At the WC level, SiPd2 in I4/mmm shows a density of states within about 0.2 eV of the Fermi level of 0.353 states/eV per atom.
According to PBEsol+SOC, HfTi3C2N2 in R-3m has a density of states within about 0.2 eV of the Fermi level of 0.324 states/eV per atom.
At the DFT (r2SCAN) level, TaIrCuAl₅ in P3m1 shows a density of states within about 0.2 eV of the Fermi level of 0.407 states/eV per atom.
According to DFT-PBEsol, Ta₂Nb₂CN in P3m1 has a density of states within about 0.2 eV of the Fermi level of 0.387 states/eV per atom.
At the optB86b-vdW level, Sc₂InSe in R3m shows a density of states within about 0.2 eV of the Fermi level of 0.686 states/eV per atom and a mean Fermi velocity of 3.265 10⁵ m/s.
According to OFR2, Fe₇Pt in Pmmm has a density of states within about 0.2 eV of the Fermi level of 0.557 states/eV per atom, a spin polarisation near the Fermi level of -40.31 % and a largest spin moment on one atom of 2.864 μB.
At the SCAN level, V₂Pt₆B in Fm3̄m shows a density of states within about 0.2 eV of the Fermi level of 0.683 states/eV per atom, a spin polarisation near the Fermi level of 95.18 % and a largest spin moment on one atom of 2.226 μB.
At the DFT (r2SCAN) level, Ru₃ZnGe₂ in P4/mmm (at 9 GPa) shows a density of states within about 0.2 eV of the Fermi level of 0.623 states/eV per atom.